Calculated properties

Compound; Symmetry; Case; Method; Remark; Result
KNaGeF6; F-43m; -1.5% (001) biaxial strain; DFT-PBE; without LO-TO splitting; maximum zone-center phonon frequency (no LO-TO splitting) 612 cm⁻¹
V2CN; P4/mmm; -2.4% (110) biaxial strain; GFN1-xTB (tight binding); without LO-TO splitting; maximum zone-center phonon frequency (no LO-TO splitting) 570 cm⁻¹
SnPtS2Se2; P3m1; -; r2SCAN+rVV10; -; average volume per atom 22.4 Å^3/atom
ordered Ga0.5Al0.5P; P3m1; -; DFT-r2SCAN; without LO-TO splitting; maximum zone-center phonon frequency (no LO-TO splitting) 441 cm⁻¹
ordered In0.5Al0.25Ga0.25S0.25Se0.75; P3m1; +1.6% uniaxial deformation along [1-100]; PET-MAD-S 1.6+D3(BJ) (machine-learned potential); -; "ΔE vs. the undeformed cell 1.511 meV/atom; stress along the uniaxial loading direction (positive for tension) 1.153 GPa"
HfTaSi2O8; C2/m; -2.25% (100) biaxial strain; r2SCAN+D3(BJ); -; "a-axis lattice constant 14.91 angstrom; b-axis length 2.839 angstrom; cell parameter along the c axis 6.770 angstrom; ρ_calc 6.302 g/cm³; average nearest-neighbor distance ⟨dNN⟩ 1.754 angstrom; shortest Ta–X distance (X in the first shell) 1.952 angstrom"
diopside (CaMgSi2O6); C2/c; +2% (001) biaxial strain; HSE06@PBE; -; theoretical lowest direct band-gap energy E_dir 7.024 eV
HfZr2TiO8; I-4; +3% uniaxial strain along [001], other dimensions held; DFT-PBE; -; CBM effective mass 2.86 m₀